Calculated properties

[DD-r²SCANH with spin-orbit coupling] rutile-type ZrO2: minimum direct energy gap less the fundamental gap with the dielectric-dependent hybrid DD-r²SCANH = 0.00 eV
[DD-r²SCANH with spin-orbit coupling] HfGe2MoTe3O2F16 (#1): minimum direct energy gap less the fundamental gap with the dielectric-dependent hybrid DD-r²SCANH = 0.00 eV